Simulation summary

| formula | symmetry | case | theory | magnetic moment [μB/atom] |
|---|---|---|---|---|
| NaNiO2 | P21/c | +3% shear strain between [100] and [010] | vdW-DF-C09 | 0.25 |